Computed values

| Formula | Space group | Case | Functional | Result |
|---|---|---|---|---|
| Cd2HgSSe2 | Imm2, orthorhombic | (010) surface plane | band alignment in G0W0 (on r2SCAN's bands) | G0W0 ionization potential 6.74 eV; G0W0 electron affinity 5.58 eV |
| AsGaSe3 | Cmc21, orthorhombic | (010) surface plane | band alignment in G0W0 (on r2SCAN's bands) | G0W0 ionization potential 6.08 eV; depth of the G0W0 conduction band minimum below the vacuum level at the most stable surface 4.48 eV |